Computed values

compound & symmetry & system & theory & remark & formation energy E_f [eV] \\
\hline
β-Mn-type Ag₂Pd₃S & - & neutral S-on-Pd antisite defect, 24-atom host supercell, chemical potentials taken from the elemental phases & BLYP & doubtful: it includes the strain energy of another functional's geometry & 1.65 \\
TlCdSb & Pnma & neutral Cd-on-Tl antisite, 24-atom cell, from the pure elements & GGA-PBEsol & - & 0.62 \\
YAu3Ga2 & P-1 & neutral Ga interstitial, 24-atom cell, from the pure elements & GGA-PBEsol & doubtful & 0.60 \\
Sn₄ZnCo₂ & R3̄m & neutral Zn-on-Co antisite defect, 28-atom host supercell, chemical potentials taken from the elemental phases & MACE-MPA-0 (machine-learned potential) & - & 0.49 \\
SnGe & Cm & neutral Li interstitial, 36-atom cell, Sn-rich & r2SCAN+SOC & doubtful: it includes the strain energy of another functional's geometry & -0.27 \\
FeLaSi₃ & I4mm & neutral vacancy on the Fe sublattice, 25-atom host supercell, chemical potentials taken from the elemental phases & r²SCAN & - & 1.36 \\
RuW₂B₂ & P4/mbm & neutral Ru-on-W antisite defect, 30-atom host supercell, chemical potentials taken from the elemental phases & PET-OMat-S (machine-learned potential) & - & 0.21 \\
TeO₃ & P6₃22 & neutral H in an interstitial position, in the oxygen-rich limit, using a cell of 48 atoms & GGA-PBEsol & - & -1.44 \\